Simulation summary

At the transition-state theory on r2SCAN+rVV10 level, the reaction O-Hf(NEtMe)3* + HCOOH → O-Hf(NEtMe)2(O2CH)* + HNEtMe (co-reactant's ligand exchange; following O-H* + Hf(NEtMe)4 → O-Hf(NEtMe)3* + HNEtMe; the grafted Hf is bonded to one O and one OH of the surface) on α-cristobalite SiO2(101) surface with a single-silanol density of 4.9 nm⁻² (in-plane supercell area 1.63 nm²) (remark: this method missed its lab check on barriers; a higher saddle may lie on the way; a lower path may exist; the saddle may be that of another motion) shows a log10(rate/s⁻¹) per free site from the gas at 1 Torr, 100 °C of 3.2, a log10(rate/s⁻¹) per free site from the gas at 1 Torr, 200 °C of 2.6, a log10(rate/s⁻¹) per free site from the gas at 1 Torr, 300 °C of 2.2, a log10(rate/s⁻¹) per free site from the gas at 1 Torr, 400 °C of 2.0, a log10 of the rate constant in s⁻¹ from the adsorbed state at 100 °C of 5.4 and a log10 of the rate constant in s⁻¹ from the adsorbed state at 200 °C of 6.9.